Calculated properties

## tetragonal ZrCuGe2 (P4/nmm, No. 129), (101) slab
r2SCAN results
work function: 4.90 eV

## SrGaGe (P63/mmc), (10-13) surface
r2SCAN results
work function: 3.40 eV

## SrMg5Si2 (Immm), (130) surface
r2SCAN results
work function: 3.52 eV

## full-Heusler Fe2VSi, (211) slab
r2SCAN results
work function: 4.12 eV